{"formula": "amorphous-phase InGaZnO4", "case": "O atom (bonded to 1 In and 2 Ga; 3.49 Å from the defect) at interstitial H (charge -1; as a hydroxyl; nearest metals In at 2.6 Å, Zn at 2.6 Å, Ga at 2.7 Å, In at 2.7 Å and In at 2.7 Å)", "xc": "DFT-r2SCAN", "remark": "such values missed their lab check; a learned potential made the glass; metals trap two of the electrons, and in HSE06 such forms are almost never as stable as charge +1", "quadrupole coupling C_Q of ¹⁷O [MHz]": -4.00, "field-gradient asymmetry η": 0.63}
{"formula": "non-crystalline In–Ga–Zn oxide with [In]:[Ga]:[Zn] = 1:1:2", "case": "O atom (bonded to 1 In and 3 Zn; 3.31 Å from the defect) at an O vacancy holding one H (charge -1; as H on metal; the missing O was bonded to 1 In, 1 Ga and 2 Zn; nearest metals Zn at 2.1 Å, In at 2.3 Å, Zn at 2.3 Å, Ga at 2.5 Å and Ga at 3.4 Å)", "xc": "LAK on r2SCAN geometries", "remark": "such values missed their lab check; a learned potential made the glass; metals trap two of the electrons, and in HSE06 such forms are almost never as stable as charge +1; includes a lasting rearrangement of the glass", "quadrupole coupling C_Q of ¹⁷O [MHz]": 2.94}
{"formula": "amorphous gallium-zinc oxide (1:2 Ga:Zn)", "case": "O atom (bonded to 2 Ga and 1 Zn; 3.85 Å from the defect) at an O vacancy (charge 0; the missing O was bonded to 1 Ga and 2 Zn; nearest metals Zn at 1.4 Å, Ga at 1.5 Å, Zn at 2.2 Å, Ga at 3.2 Å and Ga at 3.5 Å)", "xc": "HSE06 on r2SCAN geometries", "remark": "such values missed their lab check; a learned potential made the glass", "quadrupole coupling C_Q of ¹⁷O [MHz]": 5.75}
{"formula": "non-crystalline In–Ga–Zn oxide with [In]:[Ga]:[Zn] = 2:2:1", "case": "O atom (bonded to 3 In and 1 Ga; to 2 In and 1 Ga without the defect; 3.64 Å from the defect) at interstitial H (charge +1; as a hydroxyl; nearest metals Zn at 2.4 Å, In at 2.6 Å, In at 2.7 Å, Zn at 2.8 Å and Ga at 2.9 Å)", "xc": "DFT-r2SCAN", "remark": "such values missed their lab check; a learned potential made the glass; the sign means little, as η is near 1", "quadrupole coupling C_Q of ¹⁷O [MHz]": -2.19, "field-gradient asymmetry η": 0.90}
{"formula": "amorphous indium-zinc oxide (5:1 In:Zn)", "case": "O atom (bonded to 4 In; 2.95 Å from the defect) at interstitial H (charge +1; as a hydroxyl; nearest metals In at 2.6 Å, In at 2.7 Å, In at 2.9 Å, In at 3.0 Å and In at 3.2 Å)", "xc": "LAK on r2SCAN geometries", "remark": "such values missed their lab check; a learned potential made the glass", "quadrupole coupling C_Q of ¹⁷O [MHz]": 2.73}
{"formula": "amorphous-phase In2O3", "case": "O atom (bonded to 4 In; 3.71 Å from the defect) at interstitial H (charge -1; as H on metal; nearest metals In at 1.8 Å, In at 2.0 Å, In at 2.2 Å, In at 3.0 Å and In at 3.4 Å)", "xc": "HSE06 on r2SCAN geometries", "remark": "such values missed their lab check; a learned potential made the glass; usually not the lowest form at this charge; includes a lasting rearrangement of the glass", "quadrupole coupling C_Q of ¹⁷O [MHz]": -2.96}
{"formula": "non-crystalline In–Ga–Zn oxide with [In]:[Ga]:[Zn] = 2:1:1", "case": "O atom (bonded to 3 In; 3.48 Å from the defect) at an O vacancy (charge 0; the missing O was bonded to 2 In, 1 Ga and 1 Zn; nearest metals Ga at 1.7 Å, In at 2.0 Å, In at 2.2 Å, Zn at 2.2 Å and Zn at 3.1 Å)", "xc": "LAK on r2SCAN geometries", "remark": "such values missed their lab check; a learned potential made the glass; it may ionize in a larger cell", "quadrupole coupling C_Q of ¹⁷O [MHz]": 3.65}
{"formula": "amorphous In-Zn oxide (In:Zn = 1:2)", "case": "O atom (bonded to 1 In and 3 Zn at 1.93 to 2.22 Å), defect-free, quenched sample 1", "xc": "HSE06 on r2SCAN geometries", "remark": "such values missed their lab check; a learned potential made the glass", "quadrupole coupling C_Q of ¹⁷O [MHz]": 2.13}
{"formula": "non-crystalline In–Ga–Zn oxide with [In]:[Ga]:[Zn] = 1:3:6", "case": "O atom (bonded to 1 In and 2 Ga; 2.84 Å from the defect) at an O vacancy holding one H (charge +1; as H on metal; the missing O was bonded to 1 Ga and 2 Zn; nearest metals Ga at 1.8 Å, Zn at 1.9 Å, Zn at 2.3 Å, Zn at 2.6 Å and Ga at 3.3 Å)", "xc": "DFT-r2SCAN", "remark": "such values missed their lab check; a learned potential made the glass", "quadrupole coupling C_Q of ¹⁷O [MHz]": 5.13, "field-gradient asymmetry η": 0.21}
{"formula": "amorphous indium-gallium oxide (1:5 In:Ga)", "case": "O atom (bonded to 2 In and 1 Ga; 3.61 Å from the defect) at an O vacancy (charge +2; the missing O was bonded to 2 In and 2 Ga; nearest metals Ga at 2.0 Å, In at 2.4 Å, In at 3.0 Å, Ga at 3.1 Å and In at 3.3 Å)", "xc": "DFT-r2SCAN", "remark": "such values missed their lab check; a learned potential made the glass; includes a lasting rearrangement of the glass", "quadrupole coupling C_Q of ¹⁷O [MHz]": 6.05, "field-gradient asymmetry η": 0.51}
{"formula": "non-crystalline In–Ga–Zn oxide with [In]:[Ga]:[Zn] = 2:3:1", "case": "O atom (bonded to 1 In and 2 Ga; 3.18 Å from the defect) at an O vacancy (charge +2; the missing O was bonded to 2 In, 1 Ga and 1 Zn; nearest metals Ga at 1.7 Å, Zn at 2.1 Å, In at 2.4 Å, In at 2.5 Å and In at 3.5 Å)", "xc": "DFT-r2SCAN", "remark": "such values missed their lab check; a learned potential made the glass; includes a lasting rearrangement of the glass", "quadrupole coupling C_Q of ¹⁷O [MHz]": 4.22, "field-gradient asymmetry η": 0.71}
{"formula": "non-crystalline In–Ga–Zn oxide with [In]:[Ga]:[Zn] = 1:2:1", "case": "O atom (bonded to 1 In, 1 Ga and 2 Zn; 3.18 Å from the defect) at interstitial H (charge -1; as a hydroxyl; nearest metals Ga at 2.4 Å, Zn at 2.5 Å, Zn at 2.5 Å, In at 2.6 Å and Ga at 2.8 Å)", "xc": "HSE06 on r2SCAN geometries", "remark": "such values missed their lab check; a learned potential made the glass; metals trap two of the electrons, and in HSE06 such forms are almost never as stable as charge +1", "quadrupole coupling C_Q of ¹⁷O [MHz]": -1.82}
{"formula": "amorphous In-Ga-Zn oxide (In:Ga:Zn = 3:1:1)", "case": "O atom (bonded to 2 In and 1 Ga; 2.56 Å from the defect) at an O vacancy holding one H (charge -1; as H on metal; the missing O was bonded to 3 In; nearest metals In at 1.8 Å, In at 1.9 Å, In at 2.1 Å, Ga at 3.5 Å and In at 3.7 Å)", "xc": "HSE06 on r2SCAN geometries", "remark": "such values missed their lab check; a learned potential made the glass; it may ionize in a larger cell; metals trap two of the electrons, and in HSE06 such forms are almost never as stable as charge +1", "quadrupole coupling C_Q of ¹⁷O [MHz]": 5.53}
{"formula": "non-crystalline In–Ga–Zn oxide with [In]:[Ga]:[Zn] = 4:2:3", "case": "O atom (bonded to 4 In; 2.61 Å from the defect) at interstitial H (charge -1; as H on metal; nearest metals Zn at 1.8 Å, In at 1.9 Å, Zn at 3.0 Å, Zn at 3.1 Å and In at 3.2 Å)", "xc": "DFT-r2SCAN", "remark": "such values missed their lab check; a learned potential made the glass; usually not the lowest form at this charge", "quadrupole coupling C_Q of ¹⁷O [MHz]": 3.11, "field-gradient asymmetry η": 0.80}
{"formula": "amorphous In-Ga oxide (In:Ga = 3:1)", "case": "O atom (bonded to 2 In and 1 Ga; 3.93 Å from the defect) at interstitial H (charge -1; as H on metal; nearest metals In at 1.8 Å, In at 2.1 Å, In at 3.1 Å, In at 3.5 Å and In at 3.7 Å)", "xc": "HSE06 on r2SCAN geometries", "remark": "such values missed their lab check; a learned potential made the glass; usually not the lowest form at this charge", "quadrupole coupling C_Q of ¹⁷O [MHz]": 5.11}
{"formula": "amorphous indium-zinc oxide (1:3 In:Zn)", "case": "O atom (bonded to 4 Zn at 1.90 to 2.06 Å), defect-free, quenched sample 3", "xc": "r2SCAN with semicore states", "remark": "such values missed their lab check; a learned potential made the glass", "quadrupole coupling C_Q of ¹⁷O [MHz]": -2.44}